We ran r2SCAN on Si2BP (I212121) and found that its net spin moment is 0.0 Bohr magnetons per atom.
We ran r2SCAN+U+rVV10 on Rb3CoBr5 (Pnma) and found that its maximum on-site magnetic moment is 2.58 μB, its net magnetization is 0.00 T and its ferromagnetic stabilization energy relative to the lowest competing magnetic order is -1 meV per magnetic atom.
In experiments on Ag2Se (P212121), the band gap is 0.08 eV (293 K). When orthorhombic Ag₂Se (Pnma) is calculated with HSE06, the computed band gap E_g is 0.3 eV.
We ran HSE06 on monoclinic Zn₄Cu₂Ba₉O₁₄ (C2/m) and found that its computed smallest valence-to-conduction band separation at the same k-point is 3.35 eV, its density ρ is 5.94 g/cm³ and its energy above the convex hull of competing phases is 6 meV atom⁻¹.
We ran spin-polarised G0W0 from HSE06 on CuTi2O5 (C2/c) and found that its E(lowest unoccupied d) − E_CBM (G₀W₀/HSE06) is 0.00 eV.
When tetragonal Mn₂TbGe₂ (I4/mmm) is calculated with r2SCAN, the shear modulus is 53 GPa and the elastic modulus is 132 GPa.
We ran r2SCAN on Rb2Ba6Sb5HO (I4/mcm) and found that its computed band gap E_g is 1.1 eV.
We ran r2SCAN on Hf6Al7 (R-3m) and found that its cell volume per atom is 18 Å³ per atom.
When Ir4Si5 (P21/m) is calculated with r2SCAN, the heat of formation is -0.7 eV atom⁻¹.
When monoclinic Ga₂Ge₂O₇ (P2₁/c) is calculated with r2SCAN, the net spin moment is 0.0 Bohr magnetons per atom.
We ran r2SCAN on a hexagonal Sn₃Ti₅(0001) slab (P6₃/mcm) and found that its γ_surf is 1.5 J/m^2.
When trigonal Ru₂AlO₆ (P321) is calculated with r2SCAN (remark: the magnetic order is undecided), the net spin moment is 0.0 Bohr magnetons per atom.